DFT results

PET-OMAD-S (machine-learned potential) gives hexagonal RbCdP (P63/mmc) a bulk modulus of 31 GPa.

PET-OMAD-S (machine-learned potential) gives trigonal MgYAu2Hg2 (P-3m1) a bulk modulus of 85 GPa.

GGA-PBEsol predicts that tetragonal ZrCr5Ga2 (P-4m2) has a bulk modulus of 181 GPa.

MACE-MPA-0 (machine-learned potential) gives tetragonal Hf2As3S (P4mm) a bulk modulus of 117 GPa.

PET-OMat-S (machine-learned potential) gives monoclinic La4Rh4AgAu (C2/m) a bulk modulus of 73 GPa.

rVV10 predicts that monoclinic Mg3Te2S (Cm) has a bulk modulus of 22 GPa.

PET-OMAD-S (machine-learned potential) gives rhombohedral In3Ga5Sb8 (R3m) a bulk modulus of 43 GPa.

GGA-PBEsol gives TiW2Co (Imm2) a bulk modulus of 229 GPa.

Stillinger-Weber (force field) predicts that tetragonal Zn4SSe2Te (P-4m2) has a bulk modulus of 84 GPa.

GGA-PBEsol gives monoclinic Li4Zn4AsP3 (Cm) a bulk modulus of 69 GPa.

HSE predicts that Nb2TiSiC4 (P3m1) has a bulk modulus of 199 GPa.

rVV10 gives monoclinic Re3S3Se2Te (Cm) a bulk modulus of 49 GPa.

r²SCAN predicts that cubic Hf2MoPd (Fm-3m) has a bulk modulus of 173 GPa.

HSE predicts that rhombohedral CsK3Pb4O6 (R3) has a bulk modulus of 19 GPa.

GGA-PBEsol gives Sn4S7O (P1) a bulk modulus of 13 GPa.

PET-OMAD-S (machine-learned potential) predicts that tetragonal BaAg3Si (I4mm) has a bulk modulus of 65 GPa.

SevenNet-0 (machine-learned potential) predicts that YRhPdZn (F-43m) has a bulk modulus of 115 GPa.

GGA-PBEsol predicts that triclinic AgTeS (P1) has a bulk modulus of 35 GPa.

GGA-PBEsol predicts that tetragonal Cs2MnCl5Br (I4mm) has a bulk modulus of 12 GPa.

MACE-MPA-0+D3(BJ) (machine-learned potential) gives orthorhombic In5GaAs4Sb2 (C222) a bulk modulus of 53 GPa.

GGA-PBEsol gives tetragonal BaIrRhC2 (I-4m2) a bulk modulus of 135 GPa.

PET-OMat-S (machine-learned potential) predicts that rhombohedral Cd3Zn2S3Se2 (R3m) has a bulk modulus of 54 GPa.

GGA-PBEsol gives orthorhombic SrAuGa2Sn (Imm2) a bulk modulus of 63 GPa.

PET-MAD-S 1.6+D3(BJ) (machine-learned potential) gives CsZnAs (C2/m) a bulk modulus of 23 GPa.